Computed values

With r²SCAN+rVV10, we obtain for the band of the Mo-F stretch of F bonded to Mo (mixed with the Al-F stretch of F bonded to Al and Mo; one mode per cell) at the reacting site after the step MoF6 → MoF5* + F* on bare Al(111) (1.1 nm² cell) (remark: such values missed their lab check in r2SCAN+rVV10; the product may have lower forms) a harmonic vibrational frequency of 631 1/cm.
Calculations on CH$_{3}$CH(CH$_{3}$)NCH$_{2}$* dissociation to CH$_{3}$CH(CH$_{3}$)NCH* and H* on NiSi(010) with mixed Ni/Si termination (indexed with b < a < c) with harmonic transition-state theory on RPBE//rev-vdW-DF2 yield a log10(k$_{1}$/s⁻¹), forward step, T = 200 °C of 3.4, a log10(k$_{1}$/s⁻¹), forward step, T = 300 °C of 5.2, a log10(k$_{1}$/s⁻¹), forward step, T = 400 °C of 6.4, a lg(k$_{rev}$/s⁻¹) at 300 °C, site-normalised, unit coverages of 5.5 and a log10 of the reaction probability per gas-surface collision at 300 °C of -1.9.
With r2SCAN, we obtain for a Ga atom (bonded to 4 O; 3.95 Å from the defect) at interstitial H (charge +1; as a hydroxyl; nearest metals Zn at 2.5 Å, Zn at 2.5 Å, Zn at 2.6 Å, Ga at 3.1 Å and In at 3.6 Å) in amorphous phase of In-Ga-Zn-O with 1:3:6 cation stoichiometry (remark: such values missed their lab check; a learned potential made the glass; includes a lasting rearrangement of the glass) a ⁷¹Ga quadrupolar coupling constant C_Q of 15.3 MHz and an electric-field-gradient (EFG) asymmetry η of 0.17.
With PBEsol at r²SCAN's lattice, we obtain for a complex of a B atom occupying a Ga lattice site and a Sc atom occupying a Ga lattice site in alpha-GaN (charge 0, Cs symmetry, local vibrational mode: the highest of 6) a harmonic frequency of 781 1/cm.
Calculations on the elementary step CH$_{3}$CH(CH$_{3}$)NC(CH$_{3}$)N* → CH$_{3}$CH(CH$_{3}$)NCCH$_{3}$* + N* on the Al/Cu-terminated θ-CuAl$_{2}$(101) surface with harmonic transition-state theory on optB88-vdW//rev-vdW-DF2 (remark: the same calculation in rev-vdW-DF2 missed its lab check on barriers; the surface itself rearranges; a lower minimum than the products' lies just after the saddle) yield a lg(k$_{rev}$/s⁻¹) at 300 °C, site-normalised, unit coverages of 1.8.
With r²SCAN+rVV10, we obtain for the reaction O-AlCl2* + H2O → O-AlCl(OH)* + HCl (co-reactant's ligand exchange; following O-H* + AlCl3 → O-AlCl2* + HCl; the grafted Al is bonded to one O and one OH of the surface) on OH-terminated amorphous HfO$_{2}$ (6.7 OH nm⁻²) (1.19 nm² cell) (remark: one patch of a glass that a learned potential made) a d(Al–O) of the new bond in the product of 1.71 Å.
Calculations on a Zn atom (bonded to 3 O; to 4 O without the defect; 1.89 Å from the defect) at an O vacancy holding one H (charge -1; as H on metal; the missing O was bonded to 1 Ga and 3 Zn; nearest metals Zn at 1.8 Å, Zn at 1.9 Å, Zn at 1.9 Å, Ga at 2.3 Å and Zn at 3.2 Å) in amorphous Ga-Zn-O with Ga:Zn = 1:2 with LAK on r²SCAN geometries (remark: such values missed their lab check; a learned potential made the glass; metals trap two of the electrons, and in HSE06 such forms are almost never as stable as charge +1) yield a QCC C_Q for Zn-67 of 15.2 MHz.
Calculations on the reaction O-H* + SiH3(NiPr2) → O-SiH2(NiPr2)* + H2 (first ligand exchange) on OH-terminated amorphous SiO$_{2}$ (4.1 OH nm⁻²) (1.45 nm² cell) with transition-state theory on r²SCAN+rVV10 (remark: this method missed its lab check on barriers; one patch of a glass that a learned potential made) yield a decadic logarithm of the unimolecular rate constant (s⁻¹) for reaction of the adsorbed complex at 100 °C of -8.6, a decadic logarithm of the unimolecular rate constant (s⁻¹) for reaction of the adsorbed complex at 200 °C of -4.1, a decadic logarithm of the unimolecular rate constant (s⁻¹) for reaction of the adsorbed complex at 300 °C of -1.2 and a decadic logarithm of the unimolecular rate constant (s⁻¹) for reaction of the adsorbed complex at 400 °C of 0.8.
With r²SCAN+rVV10, we obtain for calcium and silicon co-doped GaN, hexagonal BN-like polymorph with planarity enforced, 16.7% and 16.7% of cation sites respectively (clamped to the wurtzite phase's (0001) plane at 0% biaxial strain, one quasi-random Ga32Ca8Si8N48 cell) an average Bader charge per Ga atom of 1.65 e, an average Bader charge per Ca atom of 1.43 e, an average Bader charge per Si atom of 3.10 e and an average Bader charge per N atom of -1.85 e.
With HSE06, we obtain for a complex of a Hf atom occupying a Zr lattice site and a Mg atom occupying a Zr lattice site in monoclinic ZrO$_{2}$ [P2$_{1}$/c] (charge -1, spin 1/2, about C1 symmetry, nucleus: Zr with 7 O at 2.05 to 2.26 Å, 4.73 Å from the atom with the most spin) (remark: this charge is never the stable one; the isotropic part is numerically unsure by about 3 MHz; the isotropic part lacks core polarization) a ⁹¹Zr principal hyperfine coupling constant of smallest magnitude of -0.39 MHz, a ⁹¹Zr principal hyperfine coupling constant of intermediate magnitude of -0.43 MHz and an A(⁹¹Zr) principal value (largest in magnitude) of -2.74 MHz.
Calculations on the reaction Ge-Se + H2S → Ge-SH + H-Se of one molecule with one Ge-Se bond in amorphous GeSe2 (at one 2.39 Å bond picked as typical, with the attacked Ge bonded to 4 Se, and the leaving Se to 1 Se and 1 Ge at an angle of 102° to the bond, at the transition state) with r²SCAN+rVV10 (remark: a learned potential made the glass; the highest of 3 saddles) yield a net Bader charge of the germanium atom under attack of 1.03 e, a Bader charge on the leaving Se atom of -0.29 e, a net Bader charge on the reacting molecule's S of -0.16 e and a Bader charge of the transferred hydrogen of 0.15 e.
With LAK on r²SCAN geometries, we obtain for a Ga atom (bonded to 5 O at 1.85 to 2.18 Å) in amorphous In-Ga-O with In:Ga = 2:1 (defect-free, quenched sample 5) (remark: such values missed their lab check; a learned potential made the glass) a ⁷¹Ga quadrupolar coupling constant C_Q of 19.8 MHz.
With RPBE on rescaled r²SCAN geometries, we obtain for B bound to the Mo vacancy in C1 Mo2 [Pbcn] (B next to 1 C and 4 Mo, including the vacancy's formation, B taken from α-rhombohedral B, removed Mo referred to the pure element) (remark: not checked against measurements) an energy of solution ΔE$_{sol}$ (ZPE not included) of 2.32 eV.
Calculations on B(CH$_{3}$)(OCH$_{3}$)$_{2}$ + CH$_{3}$OH → B(OCH$_{3}$)$_{3}$ + CH$_{4}$ (gas-phase protonolysis) with PW6B95-D3(BJ)//ωB97X-D3(BJ) yield a heat of reaction ΔH at 298 K of -126.6 kJ mol⁻¹.
With r2SCAN, we obtain for a Pb atom occupying a Ga lattice site in beta-Ga$_{2}$O$_{3}$ [C2/m] (on the Ga site with 6 O neighbours at a mean 2.00 Å, net spin 0 μB at charge +1 and 1 μB at charge 0) (remark: one charge is never the lowest (negative U); the host also self-traps holes; such energies were too low in their lab check) a vertical emission energy for recombination of a valence band hole with the defect in charge state 0 of 1.36 eV.
Calculations on a Br atom occupying an O lattice site in cubic Sc$_{2}$O$_{3}$ (with the pure elements as reservoirs) with r²SCAN with HSE06 band edges (remark: not checked against measurements) yield a formation energy with the Fermi level at midgap of 5.31 eV and a most stable charge state with the Fermi level at midgap of 1 e.
Calculations on AlClF$_{2}$* → AlClF* + F* on D0₂₃-ZrAl$_{3}$(110), Al-terminated with harmonic transition-state theory on r²SCAN+rVV10//rev-vdW-DF2 (remark: the same calculation in rev-vdW-DF2 missed its lab check on barriers) yield a log10(k$_{1}$/s⁻¹), forward step, T = 200 °C of 6.8, a log10(k$_{1}$/s⁻¹), forward step, T = 300 °C of 7.9, a log10(k$_{1}$/s⁻¹), forward step, T = 400 °C of 8.7, a lg(k$_{rev}$/s⁻¹) at 300 °C, site-normalised, unit coverages of 10.2 and a log10 of the reaction probability per gas-surface collision at 300 °C of 0.0.
Calculations on Si on Ga's site next to a vacancy of In in CuAu-I ordered InGaAs2 [P-4m2] (In and Ga in alternate (001) planes (the real alloy is mostly random), charge 0, C1 symmetry) with PBEsol at r²SCAN's lattice yield an average Si–As bond length (4 bonds of the defect Si, 64-site supercell, single k-point) of 2.434 Å.
With PBEsol, we obtain for grain boundary diffusion of Si along the Σ3(111)[1$\bar{1}$0] symmetric tilt boundary of fcc Ir (remark: the same calculation in r2SCAN missed its lab check) a migration energy of the Si–vacancy pair on Ir sites along [1$\bar{1}$0] of 1.86 eV and a migration energy of the Si–vacancy pair on Ir sites along [11$\bar{2}$] of 1.86 eV.
Calculations on gaseous Ru(CO)(tBu-dad) (name: carbonyl(1,4-di-tert-butyl-1,4-diazabutadiene)ruthenium) with ωB97X-D3(BJ) (remark: a ground state's spin is unsure) yield a zero-point energy of 8.123 eV.
With binary-encounter-Bethe (BEB) theory on Hartree-Fock orbitals with an ωB97M-V threshold, we obtain for gaseous GaCl3(NH3) (name: amminetrichlorogallium) (remark: this method missed its lab check) a peak electron-impact total ionization cross section (TICS) of 14.6 Å².
Calculations on Ru at the Σ5 (310)[001] symmetric tilt grain boundary in bcc W (substituting for W, 1.26 solute atoms per nm²) with PBEsol+SOC + Landauer transport (remark: the same calculation in r2SCAN missed its lab check on pure metals' clean boundaries; may not be converged) yield a change in specific resistance relative to the clean grain boundary of 0.020 fΩ m², an AR of 1.27 fΩ m², a R̄ of 50.5 % and a Landauer conductance per unit cross-sectional area of 0.3991 ×10¹⁵ S/m².
With PBEsol, we obtain for the band of the Hf-S stretch of S bonded to Ge and Hf (mixed with the Ge-S stretch of S bonded to Ge and Hf; one mode per cell) at the reacting site after the step S-H* + HfCl4 → S-HfCl3* + HCl on (SH + H)/Ge(100)-(2×1) with one pair on every dimer and all pairs oriented alike along the row (1.3 nm² cell) (remark: not checked against measurements; the product may have lower forms; rough, from few k-points) an integrated IR absorption intensity per cell, summed over both in-plane polarisations of 75 km/mol.
Calculations on a surface Si atom (bonded to Si and 2 Ge, and to Cl and Ti of the adsorbate; 0.7 Å below the adsorbate-free surface's top heavy atom) beside reacted TiCl4 (split into Cl3Ti (on Ge and Si) and Cl (on Si)) on bare Si$_{0.5}$Ge$_{0.5}$(100) slab with surface dimers buckled in a p(2 × 2) pattern (coverage 0.82 per nm²) with HSE06 ΔSCF on r²SCAN+rVV10 geometries (remark: its lab check passed, but had no case like this; one random arrangement of the alloy; other products may be lower) yield a Si 2p3/2 BE (vs. E$_{vac}$ of the adsorbate-free surface, one-point calibration to experiment) of 105.15 eV and a Si 2p3/2 binding energy shift relative to the substrate peak of 0.92 eV.
Calculations on a Zn atom (neighbours O at 1.94, 1.94, 1.97 and 1.99 Å; nearest metal Zn at 2.94 Å; 3.94 Å from the defect) at an O vacancy (charge +2; the missing O was bonded to 4 In; nearest metals In at 2.4 Å, In at 2.4 Å, In at 2.7 Å, In at 2.9 Å and Zn at 3.6 Å) in amorphous In-Zn-O with In:Zn = 2:1 with LAK ΔSCF on r²SCAN geometries (remark: not checked against measurements; a learned potential made the glass; without the cell's charged background, about 0.2 eV higher per unit of positive charge) yield a Zn 2p chemical shift in binding energy, referenced to the average of all Zn sites in the defect-free film of 0.06 eV.
With r²SCAN+rVV10, we obtain for the reaction 1/2 Cl2(g) → Cl(surface) on rhodium (100) surface, bare before adsorption, with 10.5 × 10¹⁴ Cl atoms/cm² adsorbed (1.15 nm² cell) (remark: this method missed its lab check; its electronic state is in doubt; r2SCAN+rVV10's magnetism here may be an artefact) a cumulative average reaction energy up to this coverage, starting from zero of -2.04 eV and a mean differential reaction energy over the coverage step from 7.0 per nm² to this coverage of -1.18 eV.
Calculations on C diffusion along the coincidence interface of Cu(111) with N-terminated TiN(111) (matched at 4:3 surface cells, rotated by 30°, TiN strained by -2.4% and -2.4%) with PBEsol (remark: the same calculation in r2SCAN missed its lab check; an idealized interface) yield a segregation energy from the Cu lattice interior, most stable bulk site as reference (negative = stable segregation) of -0.15 eV.
Calculations on the first TS of aqueous H₂O₂-mediated Al-N bond oxidation in the AlN model cluster AlCl₂(H₂O)-NH₂ (3 further explicit waters, etchant at 1 mol/L, multistep oxidation; at this point: Al-O forms and H transfer) with B3LYP-D4/C-PCM yield an interatomic distance r(Al-N) for the bond to the departing group of 1.994 Å, an imaginary frequency (absolute value) of 1058 1/cm, an Al-O distance (forming bond) of 2.235 Å and a bond angle between the attacking and departing groups of 91 °.
With r²SCAN ΔSCF on HSE06 geometries, we obtain for an N atom (bonded to 3 Si at 1.66 to 1.85 Å; 1.7 Å from the defect's centre; 3.6 Å into the amorphous Si3N4 from the interface at the N face (000-1) of Al0.25Ga0.75N) at a Si dangling bond (backed by three N) (charge +1; 4.9 Å into the amorphous Si3N4 from the interface at the N face (000-1) of Al0.25Ga0.75N) in a stack of Si3N4 on the polar faces of Al0.25Ga0.75N (remark: atoms' shifts narrowly missed their lab check; one small model of the interface) a ΔE$_{B}$(N 1s) relative to the same atom in the defect-free system of 1.14 eV.
With optB88-vdW//rev-vdW-DF2, we obtain for the reaction Sc(acac)3* → Sc(CH3C(O)CHC(CH2)O)(acac)2* + H* on Al/Sc-terminated Al3Sc(111) precovered with 15.3 Al per nm² (2.03 nm² cell, acac: acetylacetonate) (remark: the same calculation in rev-vdW-DF2 missed its lab check on clean surfaces' barriers; the surface itself rearranges; the layer rearranges into a higher form than its reference, and a lower one may exist; it binds differently on the clean surface) an E$_{TS}$(covered) − E$_{TS}$(clean), both relative to the gas phase of 1.01 eV.
With r²SCAN+rVV10 on rescaled rev-vdW-DF2 geometries, we obtain for Si-terminated TaSi$_{2}$(10$\bar{1}$2) with one Ta atom 4.2 Å below the surface replaced by Sc (remark: the same calculation in rev-vdW-DF2 missed its lab check on pure metals) a formation energy of substitutional Sc on the Ta site (referenced to the elemental solids) of 0.57 eV.
With optB88-vdW//rev-vdW-DF2, we obtain for MoCpN adsorbed on Mo(110) precovered with 10.7 O per nm² (1.12 nm² cell) (remark: the same calculation in rev-vdW-DF2 missed its lab check on clean surfaces; the layer has a lower arrangement that the search missed) a formation energy referenced to solid Mo and gas-phase CH$_{4}$, NH$_{3}$ and H$_{2}$ of 3.83 eV.